First-principles data

Task: estimate the r2SCAN+U result for Li$_4$Mn$_3$O$_7$ (P$\bar{1}$, No. 2).
Answer: m$_h$* at 4° from [110] 2.4 m0, hole mass 8° off the ab-plane normal 16 m0 and m$_h$* at 8° from [1$\bar{1}$0] 26 m0

Task: estimate the DFT (r2SCAN) result for LiBaAlP$_2$ (C2/m, No. 12).
Answer: hole effective mass along the b axis 0.29 m0, hole mass 11° off the ab-plane normal 1.2 m0 and valence-band hole effective mass at an angle of 11° to a 4.5 m0

Task: estimate the r2SCAN+rVV10 result for C$_{14}$H$_6$Br$_2$S$_4$ (P2$_1$/c, No. 14).
Answer: hole effective mass along a 2.2 m0 and effective mass of holes along c* 37 m0

Task: estimate the DFT (r2SCAN) result for Ba$_3$YB$_9$O$_{18}$ (P6$_3$/m, No. 176).
Answer: hole eff. mass (ab plane) 4.2 m0

Q: What does DFT (r2SCAN) give for KRuIrO$_6$ (P312, No. 149)?
A: The hole eff. mass (ab plane) is 0.66 m0 and the hole effective mass along [001] is 11 m0.

Task: estimate the DFT (r2SCAN) result for Li$_3$InAs$_2$ (Ibam, No. 72).
Answer: hole effective mass along [001] 0.34 m0, hole effective mass along a 0.46 m0 and hole effective mass along the b axis 0.93 m0

Task: estimate the r2SCAN+U+rVV10 result for Ba$_2$VBr$_6$ (P2$_1$/c, No. 14).
Answer: hole effective mass along the b axis 41 m0

Q: What does r2SCAN+rVV10 give for yttrium sesquiselenide (Fddd, No. 70)?
A: The hole effective mass along the b axis is 0.80 m0, the hole effective mass along a is 0.84 m0 and the hole effective mass along [001] is 1.0 m0.